Relaxed structures from a DFT study of O on P's site at the In core of the Lomer edge dislocation in InP (F-43m)

They can include metastable forms and reference structures, such as a clean host or a free molecule. Learned potentials proposed many of the starting structures, and made any amorphous part.

The defect in the dipole's cell (In280OP279, charge +1), relaxed in r2SCAN:
560
Lattice="20.6708 -20.9767 -2.0937 20.6722 20.9767 2.0832 0 0 16.707" pbc="T T T"
In 20.706 -18.763 -0.006
P 22.867 -17.262 -0.008
P 18.731 -17.209 -0.006
In 21.262 -12.775 -0.005
In 25.399 -12.807 -0.005
In 17.202 -12.642 -0.004
In 13.133 -12.455 -0.004
P 23.348 -11.267 -0.005
P 27.555 -11.348 -0.007
P 19.281 -11.203 -0.003
P 11.022 -11.103 -0.002
P 15.224 -11.091 -0.005
In 8.942 -6.95 0.007
In 13.062 -6.881 -0.026
In 17.193 -6.845 0.003
In 21.198 -6.743 -0.005
In 25.355 -6.736 -0.006
In 29.583 -6.65 -0.007
In 33.812 -6.648 -0.009
P 10.966 -5.498 -0.011
P 7.008 -5.364 -0.04
P 15.112 -5.447 0.01
P 19.118 -5.228 -0.005
P 23.232 -5.225 -0.005
P 27.413 -5.175 -0.007
P 35.984 -5.174 -0.009
P 31.697 -5.06 -0.007
In 12.4 -1.298 -0.04
In 1.572 -0.766 0.002
In 5.719 -0.831 0.019
In 16.297 -0.843 -0.002
In 20.463 -0.767 -0.005
In 24.679 -0.736 -0.006
In 38.707 -0.735 -0.01
In 28.965 -0.649 -0.008
In 34.423 -0.648 -0.009
P 9.056 -2.558 2.004
In 25.583 14.197 2.048
P 20.229 -20.205 2.083
In 23.127 -15.786 2.081
In 19.002 -15.741 2.083
P 21.113 -14.252 2.083
P 25.296 -14.333 2.074
P 17.115 -14.078 2.084
In 19.295 -9.76 2.087
In 23.365 -9.766 2.085
In 27.549 -9.797 2.082
In 11.027 -9.7 2.085
In 15.199 -9.676 2.076
P 8.921 -8.338 2.094
P 13.101 -8.294 2.065
P 17.268 -8.259 2.091
P 25.45 -8.257 2.082
P 21.313 -8.224 2.084
P 29.622 -8.206 2.081
In 10.988 -4.128 2.107
In 7.063 -4.015 2.1
In 14.971 -4.008 2.082
In 18.89 -3.765 2.083
In 23.01 -3.739 2.083
In 27.258 -3.662 2.082
In 36.127 -3.661 2.08
In 31.693 -3.509 2.081
P 12.942 -2.584 2.087
P 5.253 -2.282 2.091
P 16.777 -2.275 2.083
P 20.871 -2.22 2.083
P 25.04 -2.207 2.082
P 38.343 -2.206 2.078
P 29.361 -2.116 2.081
P 34.025 -2.116 2.08
In 8.536 1.949 2.055
In 13.526 2.006 2.084
In 4.219 2.181 2.088
In 17.829 2.184 2.084
In 22.009 2.213 2.083
In 26.101 2.248 2.082
In 37.287 2.25 2.078
In 29.917 2.756 2.081
In 33.47 2.756 2.08
P 11.021 3.202 2.079
P 6.493 3.57 2.061
P 15.575 3.603 2.079
P 19.852 3.719 2.082
P 23.984 3.765 2.082
P 27.809 4.068 2.081
P 35.578 4.069 2.079
P 31.694 4.47 2.081
In 8.946 8.015 2.087
In 13.102 8.014 2.086
In 17.322 8.175 2.083
In 21.461 8.209 2.082
In 25.507 8.324 2.081
In 29.585 8.52 2.082
P 11.025 9.61 2.086
P 15.165 9.631 2.084
P 19.374 9.716 2.082
P 23.443 9.783 2.079
P 27.485 9.87 2.082
In 17.374 14.246 2.083
In 21.54 14.246 2.078
P 19.502 15.757 2.08
P 23.623 15.766 2.076
In 9.647 -1.219 4.141
P 25.472 12.761 4.14
In 20.701 -18.759 4.172
P 22.862 -17.26 4.17
P 18.727 -17.205 4.173
In 21.263 -12.777 4.173
In 25.407 -12.825 4.17
In 17.199 -12.639 4.17
In 13.133 -12.452 4.173
P 27.555 -11.353 4.169
P 23.356 -11.277 4.17
P 19.282 -11.205 4.175
P 11.023 -11.099 4.174
P 15.222 -11.085 4.166
In 8.942 -6.928 4.178
In 13.088 -6.912 4.171
In 17.182 -6.828 4.172
In 21.198 -6.743 4.171
In 25.354 -6.736 4.17
In 29.581 -6.65 4.169
In 33.804 -6.65 4.168
P 11.008 -5.539 4.181
P 6.935 -5.434 4.178
P 15.101 -5.426 4.17
P 19.121 -5.227 4.171
P 23.232 -5.226 4.171
P 27.412 -5.175 4.17
P 35.972 -5.175 4.168
P 31.693 -5.06 4.169
In 12.385 -1.217 4.178
In 1.564 -0.763 4.178
In 5.715 -0.848 4.177
In 16.32 -0.842 4.175
In 20.474 -0.766 4.172
In 24.683 -0.736 4.171
In 38.7 -0.734 4.167
In 28.965 -0.648 4.17
In 34.42 -0.647 4.168
P 7.928 0.614 4.168
P 14.103 0.618 4.171
P 3.752 0.738 4.175
P 18.289 0.74 4.173
P 22.481 0.768 4.171
P 26.697 0.827 4.171
P 36.688 0.829 4.167
P 30.576 1.375 4.17
P 32.81 1.376 4.169
In 11.02 4.803 4.172
In 6.671 5.076 4.16
In 15.388 5.1 4.169
In 19.594 5.196 4.171
In 23.711 5.231 4.171
In 27.695 5.503 4.17
In 35.692 5.503 4.168
In 31.694 5.823 4.169
P 8.923 6.439 4.171
P 13.123 6.441 4.171
P 17.433 6.662 4.17
P 21.607 6.731 4.17
P 25.597 6.893 4.17
P 29.589 7.132 4.171
P 33.799 7.133 4.169
In 11.025 11.172 4.175
In 15.173 11.182 4.172
In 19.362 11.221 4.169
In 23.444 11.247 4.157
In 27.492 11.275 4.168
P 17.273 12.724 4.17
P 13.098 12.772 4.173
P 21.415 12.765 4.165
In 19.702 17.239 4.173
In 23.815 17.215 4.175
P 21.835 18.759 4.172
P 23.443 9.792 6.247
P 20.229 -20.205 6.26
In 23.127 -15.787 6.26
In 18.998 -15.737 6.261
P 21.113 -14.253 6.261
P 25.295 -14.333 6.266
P 17.112 -14.072 6.262
In 19.291 -9.752 6.261
In 23.364 -9.766 6.256
In 27.547 -9.798 6.256
In 11.023 -9.696 6.262
In 15.211 -9.69 6.261
P 8.918 -8.334 6.262
P 13.115 -8.316 6.262
P 25.449 -8.257 6.258
P 17.264 -8.249 6.261
P 21.313 -8.223 6.258
P 29.62 -8.206 6.257
In 11.009 -4.121 6.261
In 7.065 -4.009 6.263
In 14.977 -4.011 6.261
In 18.896 -3.764 6.26
In 23.013 -3.74 6.259
In 27.259 -3.663 6.258
In 36.124 -3.662 6.256
In 31.692 -3.509 6.257
P 9.068 -2.562 6.26
P 12.962 -2.576 6.263
P 5.251 -2.282 6.262
P 16.785 -2.277 6.261
P 20.877 -2.22 6.26
P 25.043 -2.208 6.259
P 38.34 -2.206 6.255
P 29.362 -2.116 6.258
P 34.023 -2.116 6.256
In 8.515 2.005 6.262
In 13.54 2.011 6.261
In 4.212 2.181 6.264
In 17.835 2.187 6.261
In 22.011 2.214 6.26
In 26.102 2.25 6.26
In 37.284 2.251 6.256
In 29.916 2.757 6.258
In 33.469 2.757 6.258
P 11.023 3.205 6.262
P 6.467 3.6 6.263
P 15.584 3.612 6.262
P 19.857 3.723 6.262
P 23.985 3.767 6.26
P 27.809 4.07 6.259
P 35.577 4.071 6.257
P 31.693 4.471 6.259
In 8.944 8.007 6.262
In 13.101 8.009 6.261
In 17.321 8.173 6.259
In 21.462 8.214 6.255
In 25.505 8.328 6.257
In 29.584 8.528 6.256
P 11.022 9.605 6.262
P 15.163 9.629 6.26
P 19.371 9.716 6.258
P 27.481 9.876 6.257
In 25.526 14.147 6.254
In 17.359 14.241 6.261
In 21.513 14.236 6.26
P 23.589 15.749 6.259
P 19.479 15.752 6.26
In 20.705 -18.762 8.348
P 22.867 -17.262 8.349
P 18.731 -17.208 8.349
In 21.26 -12.774 8.347
In 25.398 -12.806 8.345
P 23.347 -11.266 8.346
P 27.554 -11.347 8.346
P 19.279 -11.203 8.346
In 8.944 -6.927 8.346
In 21.198 -6.744 8.347
In 25.354 -6.736 8.346
In 29.581 -6.65 8.345
In 33.804 -6.65 8.344
P 11.007 -5.536 8.343
P 6.935 -5.433 8.347
P 19.121 -5.228 8.349
P 23.232 -5.226 8.348
P 27.412 -5.176 8.346
P 35.972 -5.175 8.344
P 31.692 -5.06 8.345
In 12.384 -1.22 8.349
In 5.715 -0.847 8.347
In 16.319 -0.841 8.347
In 20.474 -0.767 8.348
In 24.683 -0.736 8.348
In 38.7 -0.735 8.343
In 28.965 -0.648 8.346
In 34.42 -0.648 8.345
P 18.288 0.74 8.349
P 22.481 0.768 8.348
P 26.697 0.827 8.348
P 36.688 0.829 8.344
P 30.576 1.375 8.346
P 32.81 1.375 8.346
In 19.597 5.202 8.349
In 23.711 5.234 8.348
In 27.696 5.507 8.346
In 35.692 5.505 8.346
In 31.692 5.826 8.346
P 21.61 6.74 8.349
P 25.596 6.897 8.347
P 29.588 7.138 8.346
P 33.799 7.134 8.345
In 11.022 11.171 8.349
In 15.167 11.18 8.349
In 19.352 11.216 8.348
In 23.422 11.224 8.347
In 27.491 11.277 8.346
P 17.265 12.721 8.349
P 25.446 12.728 8.346
P 13.094 12.771 8.35
P 21.402 12.757 8.347
In 19.697 17.238 8.348
In 23.812 17.212 8.347
P 21.833 18.758 8.347
In 17.197 -12.637 8.353
In 13.132 -12.451 8.35
P 11.022 -11.097 8.351
P 15.22 -11.084 8.357
In 13.087 -6.911 8.351
In 17.182 -6.827 8.35
P 15.101 -5.425 8.353
In 9.646 -1.222 8.38
In 1.563 -0.764 8.351
P 7.929 0.612 8.355
P 14.101 0.616 8.351
P 3.752 0.738 8.352
In 11.021 4.804 8.351
In 6.67 5.077 8.366
In 15.39 5.102 8.353
P 8.923 6.439 8.354
P 13.123 6.441 8.352
P 17.434 6.665 8.351
P 20.236 -20.209 10.438
In 23.124 -15.783 10.435
In 19 -15.74 10.437
P 25.284 -14.316 10.434
P 21.111 -14.25 10.436
P 17.114 -14.077 10.438
In 19.294 -9.759 10.435
In 23.363 -9.762 10.435
In 27.548 -9.795 10.434
In 11.026 -9.699 10.44
In 15.197 -9.675 10.447
P 8.921 -8.337 10.43
P 17.267 -8.259 10.431
P 25.449 -8.256 10.435
P 21.31 -8.221 10.437
P 29.622 -8.204 10.434
In 10.988 -4.129 10.42
In 7.062 -4.017 10.427
In 14.97 -4.008 10.441
In 18.889 -3.765 10.437
In 23.009 -3.74 10.436
In 27.258 -3.663 10.435
In 36.127 -3.662 10.432
In 31.693 -3.509 10.434
P 12.94 -2.583 10.442
P 5.253 -2.282 10.433
P 16.776 -2.275 10.437
P 20.871 -2.221 10.438
P 25.04 -2.208 10.436
P 38.343 -2.206 10.432
P 29.361 -2.117 10.435
P 34.024 -2.117 10.434
In 13.525 2.007 10.438
In 4.219 2.18 10.44
In 17.83 2.186 10.436
In 22.009 2.214 10.436
In 26.101 2.249 10.435
In 37.286 2.25 10.433
In 29.917 2.757 10.434
In 33.47 2.757 10.434
P 11.021 3.202 10.444
P 15.575 3.604 10.443
P 19.853 3.721 10.437
P 23.983 3.766 10.436
P 27.808 4.07 10.433
P 35.578 4.069 10.434
P 31.694 4.471 10.433
In 8.946 8.015 10.438
In 13.101 8.014 10.438
In 17.322 8.176 10.44
In 21.462 8.214 10.442
In 25.504 8.328 10.436
In 29.583 8.528 10.436
P 11.024 9.61 10.439
P 15.164 9.631 10.439
P 19.372 9.718 10.44
P 23.443 9.792 10.447
P 27.481 9.876 10.435
In 25.526 14.147 10.437
In 17.359 14.241 10.437
In 21.513 14.236 10.435
P 23.589 15.749 10.434
P 19.479 15.752 10.436
P 13.1 -8.293 10.457
P 9.054 -2.559 10.519
In 8.536 1.95 10.468
P 6.493 3.57 10.464
In 20.704 -18.76 12.525
P 22.862 -17.258 12.524
P 18.729 -17.207 12.525
In 21.261 -12.774 12.525
In 25.4 -12.805 12.523
In 17.202 -12.641 12.526
In 13.132 -12.454 12.527
P 23.348 -11.266 12.524
P 27.554 -11.346 12.523
P 19.28 -11.203 12.525
P 11.022 -11.103 12.526
P 15.223 -11.09 12.528
In 8.941 -6.951 12.518
In 13.061 -6.881 12.549
In 17.193 -6.846 12.52
In 21.197 -6.742 12.526
In 25.354 -6.735 12.524
In 29.583 -6.649 12.523
In 33.812 -6.648 12.523
P 10.965 -5.498 12.538
P 15.111 -5.448 12.513
P 19.117 -5.228 12.526
P 23.231 -5.225 12.525
P 27.413 -5.175 12.524
P 35.984 -5.174 12.522
P 31.697 -5.06 12.522
In 1.572 -0.765 12.526
In 5.719 -0.833 12.505
In 16.299 -0.843 12.524
In 20.464 -0.766 12.525
In 24.679 -0.736 12.524
In 38.707 -0.735 12.52
In 28.965 -0.649 12.523
In 34.423 -0.648 12.522
P 14.054 0.6 12.533
P 3.755 0.74 12.531
P 18.271 0.738 12.526
P 22.474 0.766 12.525
P 26.694 0.826 12.524
P 36.692 0.827 12.521
P 30.576 1.374 12.522
P 32.81 1.374 12.522
In 11.02 4.814 12.525
In 6.661 5.106 12.525
In 15.387 5.104 12.527
In 19.592 5.196 12.526
In 23.711 5.231 12.525
In 27.695 5.503 12.522
In 35.691 5.504 12.522
In 31.694 5.823 12.521
P 8.921 6.449 12.527
P 13.123 6.446 12.527
P 17.432 6.664 12.528
P 21.607 6.731 12.526
P 25.596 6.893 12.523
P 29.588 7.132 12.521
P 33.799 7.133 12.521
In 11.025 11.175 12.527
In 15.173 11.184 12.528
In 19.363 11.222 12.528
In 23.444 11.247 12.537
In 27.492 11.276 12.523
P 17.273 12.725 12.528
P 13.099 12.774 12.528
P 21.415 12.766 12.53
In 19.701 17.238 12.524
In 23.815 17.215 12.518
P 21.835 18.759 12.523
P 7.007 -5.364 12.567
In 12.403 -1.297 12.569
P 7.971 0.531 12.587
P 25.473 12.761 12.551
In 9.647 -1.36 12.725
P 20.236 -20.209 14.611
In 23.125 -15.784 14.613
In 19.001 -15.74 14.614
P 21.111 -14.25 14.613
P 25.284 -14.316 14.613
P 17.114 -14.077 14.615
In 19.295 -9.758 14.615
In 23.364 -9.762 14.613
In 27.549 -9.795 14.612
In 11.021 -9.706 14.616
In 15.209 -9.685 14.615
P 8.922 -8.337 14.616
P 13.105 -8.313 14.615
P 17.268 -8.255 14.615
P 25.45 -8.256 14.612
P 21.311 -8.222 14.614
P 29.623 -8.204 14.611
In 10.932 -4.086 14.617
In 15.011 -4.068 14.614
In 7.327 -3.888 14.617
In 18.884 -3.765 14.614
In 23.007 -3.739 14.613
In 27.259 -3.662 14.612
In 36.148 -3.661 14.61
In 31.7 -3.51 14.611
O 9.177 -2.735 14.617
P 12.966 -2.666 14.618
P 5.422 -2.265 14.616
P 16.761 -2.277 14.614
P 20.866 -2.221 14.614
P 25.039 -2.208 14.613
P 38.378 -2.211 14.609
P 29.364 -2.117 14.611
P 34.038 -2.119 14.61
In 8.498 2.029 14.615
In 13.515 2.016 14.615
In 4.212 2.186 14.617
In 17.825 2.186 14.614
In 22.006 2.213 14.613
In 26.1 2.248 14.612
In 37.286 2.25 14.609
In 29.916 2.756 14.61
In 33.469 2.756 14.61
P 11.009 3.217 14.615
P 6.458 3.615 14.616
P 15.57 3.605 14.615
P 19.849 3.718 14.614
P 23.982 3.764 14.613
P 27.808 4.068 14.61
P 35.577 4.069 14.61
P 31.693 4.469 14.61
In 8.946 8.018 14.616
In 13.101 8.016 14.616
In 17.322 8.176 14.615
In 21.461 8.21 14.614
In 25.507 8.324 14.612
In 29.584 8.52 14.61
P 11.024 9.611 14.616
P 15.165 9.632 14.615
P 19.374 9.717 14.615
P 23.443 9.784 14.614
P 27.485 9.871 14.61
In 17.374 14.246 14.616
In 21.54 14.246 14.618
In 25.582 14.196 14.644
P 19.501 15.757 14.616
P 23.623 15.766 14.618
In 9.645 -1.361 16.503
P 7.971 0.531 16.643
P 14.052 0.599 16.697
P 3.753 0.741 16.704
P 18.27 0.736 16.701
P 22.473 0.766 16.701
P 26.695 0.826 16.701
P 36.692 0.827 16.696
P 30.576 1.374 16.699
P 32.81 1.374 16.699
In 11.02 4.814 16.706
In 6.66 5.107 16.708
In 15.387 5.105 16.703
In 19.593 5.196 16.702
In 23.711 5.23 16.701
In 27.696 5.501 16.699
In 35.692 5.503 16.698
In 31.694 5.822 16.699
P 8.922 6.449 16.704
P 13.123 6.446 16.704
P 17.433 6.664 16.702
P 21.607 6.731 16.701
P 25.597 6.891 16.7
P 29.588 7.131 16.699
P 33.799 7.131 16.698
In 11.026 11.175 16.705
In 15.174 11.184 16.704
In 19.362 11.221 16.702
In 23.435 11.234 16.701
In 27.5 11.267 16.7
P 17.274 12.724 16.703
P 25.468 12.737 16.7
P 13.1 12.773 16.704
P 21.416 12.764 16.701
In 19.754 17.244 16.702
In 23.934 17.223 16.7
P 21.922 18.748 16.701
